First-principles data

Q: What does DFT-HSE06 give for La2Pd4As3Te (space group P-4m2)?
A: The enthalpy of formation is -1.07 eV/atom.

Q: What does DFT (LDA) give for the (110) surface plane of orthorhombic Cu2HgSiSe2Te2 (space group Fmm2) (11.8 Å thick film)?
A: The work function φ is 5.26 eV.

Q: What does PET-OMat-S (machine-learned potential) give for Co4Ni3Pt3 (space group Cmmm)?
A: The polycrystalline transverse sound velocity is 2.642 km s⁻¹ and the ΘD (elastic) is 378.5 K.

Q: What does HSE12s give for the (100) surface of RbAuS2 (space group P4/mbm) (15.3 Å film)?
A: The theoretical minimum vertical band gap is 2.332 eV.